a-Ge15Te50S35 (at.%)
functional: r2SCAN+rVV10
remark: a learned potential made the glass; the alloy has partly unmixed
harmonic heat capacity (100 K): 0.197 J/(g K)
harmonic heat capacity (150 K): 0.232 J/(g K)
harmonic heat capacity (200 K): 0.252 J/(g K)
harmonic heat capacity (250 K): 0.264 J/(g K)
harmonic heat capacity (300 K): 0.271 J/(g K)
harmonic heat capacity (400 K): 0.279 J/(g K)

a-Ge31As38Se31 (at.%)
functional: r2SCAN+rVV10
remark: a learned potential made the glass
harmonic heat capacity (500 K): 0.324 J/(g K)
harmonic heat capacity (600 K): 0.326 J/(g K)